Simulation summary

r2SCAN+rVV10 predicts that the reaction SiH2(g) → SiH2* (addition to dangling bonds; the Si atom bridges the two sites) at the two atoms of one dimer (bare Si and bare Si) on clean Si(001)-2x1 (2.36 nm² supercell) has a length of the new Si-Si bond in the product (shorter of two) of 2.32 Å and a length of the new Si-Si bond in the product (longer of two) of 2.32 Å.